Calculated properties

compound; space group; experiment; functional; result
TaMoO4; P2/c; -; DFT (r2SCAN); net magnetization 0.00 Bohr magnetons per atom
MnO2 (manganese dioxide); C2/m; MnO2 (pyrolusite, P42/mnm): density = 5.026 g/cm³ (given as specific gravity); r2SCAN+U; "mass per unit volume 3.24 g/cc; formation energy ΔE_cp relative to the most competing phases 49 meV per atom"